Computed values

Calculations on cubic Pt1 Zn2 Zr1 [#225] with r2SCAN yield a density of 11.11 g/cm^3, an energy relative to competing phases of 114 meV atom⁻¹, an E_coh of 4.17 eV/atom and a DOS at EF of 0.32 per eV per atom.

In experiments on Ag1 K1 Se1 (P4/nmm), the density is 4.84 g/cm³ (PbFCl type, X-ray density, X-ray diffraction). With PBEsol, we obtain for tetragonal Ag1 K1 Se1 [#129] a density of 4.99 g/cm^3.

With r2SCAN, we obtain for orthorhombic B1 Co1 Mn1 [#46] a density of 7.47 g/cm^3, an energy relative to competing phases of 84 meV atom⁻¹, an E_coh of 5.01 eV/atom and a DOS at EF of 0.41 per eV per atom.

Calculations on trigonal Li2 O6 Si1 Te1 [#163] with r2SCAN yield a density of 4.51 g/cm^3, an energy relative to competing phases of 18 meV atom⁻¹ and an E_coh of 4.78 eV/atom.

With r2SCAN+rVV10, we obtain for rhombohedral Hf1 Hg1 N2 [#166] a density of 11.39 g/cm^3, an energy relative to competing phases of 279 meV atom⁻¹ and an E_coh of 5.13 eV/atom.

With PBE, we obtain for tetragonal F6 In1 K1 Rb2 [#87] a density of 3.68 g/cm^3, an energy relative to competing phases of -33 meV atom⁻¹ and an E_coh of 3.90 eV/atom.

With r2SCAN, we obtain for orthorhombic La1 N3 Np1 [#74] a density of 9.36 g/cm^3, an energy relative to competing phases of 8 meV atom⁻¹ and an E_coh of 6.08 eV/atom.

With r2SCAN, we obtain for tetragonal Co1 Na1 P1 [#129] a density of 3.97 g/cm^3, an energy relative to competing phases of -13 meV atom⁻¹, an E_coh of 3.56 eV/atom and a DOS at EF of 0.42 per eV per atom.

With r2SCAN, we obtain for trigonal As2 Ba2 Se6 Sn1 [#147] a density of 4.84 g/cm^3, an energy relative to competing phases of 59 meV atom⁻¹ and an E_coh of 3.59 eV/atom.

Calculations on Ba3WN4 [P-421c] (no spin) with PBE yield a density of 6.63 g/cm^3 and an E_coh of 5.19 eV/atom.

Calculations on ZrTiSb [I4/mmm] with r2SCAN yield a density of 7.01 g/cm^3 and a DOS at EF of 0.57 per eV per atom.

With r2SCAN+rVV10, we obtain for rhombohedral Br2 Cs2 O4 Os1 [#160] a density of 3.98 g/cm^3, an energy relative to competing phases of 49 meV atom⁻¹ and an E_coh of 4.16 eV/atom.